According to optB88-vdW//rev-vdW-DF2, Co(CO)₃(NO) on Co/Si-terminated CoSi(100) in the presence of preadsorbed hydrogen (12.8 × 10¹⁴ atoms/cm²) (supercell area of 1.17 nm²) (remark: the same calculation in rev-vdW-DF2 missed its lab check on clean surfaces; the layer rearranges into a higher form than its reference, and a lower one may exist; an adsorbed state may be short-lived; it may split as it lands; a pose with a barely broken bond is lower) has a change in adsorption energy from the clean surface (positive if weaker) of 1.28 eV.

According to GGA-PBEsol, Ca-substituted rocksalt BaO (2 Ca_Ba per 16-f.u. cell) (one quasi-random cell, stress-free, space group Fmm2, pseudocubic axes a ≤ b ≤ c) (remark: the same calculation in r2SCAN+rVV10 missed its lab check; functionals disagree on whether it's polar; the cell is polar, so this may be a frozen ferroelectric's response) has a soft-mode frequency along a of 26 cm-1, a soft-mode frequency along b of 26 cm-1, a soft-mode frequency along c of 106 cm-1, a soft-mode share of the ionic permittivity along a of 0.47, a soft-mode share of the ionic permittivity along b of 0.47 and a soft-mode share of the ionic permittivity along c of 0.11.